First-principles data

r²SCAN predicts that Sr5Sn2P6 (Pbam, orthorhombic) has a volume per atom of 27 Å3/atom.

r²SCAN predicts that Ba2Sc2O5 (Ima2, orthorhombic) has a volume per atom of 16 Å3/atom.